formula & symmetry & theory & calculated optical absorption edge minus bandgap [eV] & birefringence at 589 nm & RI at 589 nm \\
\hline
monoclinic GdCuS2 & P2_1/c & an independent-particle absorption spectrum (r2SCAN, shifted to HSE06's gap) & 0.05 & 0.185 & 3.17 \\